Sr2Zr7O16 (R-3), (11-23) surface; DFT-r2SCAN; adsorption energy of whole H2O in the try's functional -0.87 eV
inverse spinel magnesium gallium oxide (Imma, no. 74), (001) facet; DFT-r2SCAN; adsorption energy of whole H2O in the try's functional -1.52 eV
scheelite-type zirconium orthogermanate, (001) facet; DFT-r2SCAN; adsorption energy of whole H2O in the try's functional -1.00 eV
Zr3GeO8 (I-42m), (001) surface; DFT-r2SCAN; adsorption energy of whole H2O in the try's functional -1.18 eV